First-principles data

crystal; case; theory; remark; energy with respect to 0.5 rock-salt MgO + 0.5 wurtzite ZnO [meV per formula unit]
rock-salt MgO supercell with 8 of its 16 Mg atoms replaced by Zn; disorder modeled by one quasirandom supercell at zero stress; DFT (PBEsol); not checked against measurements; 101.4